Simulation summary

rhombohedral S<sub>2</sub>W, 2D sheet, 2-layer / r2SCAN+rVV10 / computed minimum direct band gap: 1.917 eV [experiment: bulk S2W (3R, R3m): smallest direct gap = 2.06 eV (77 K, A exciton transition energy, exciton binding not added)]
AlAs<sub>4</sub>In<sub>4</sub>Sb (P1) / PET-OMat-S (machine-learned potential) / K<sub>0</sub>: 48 GPa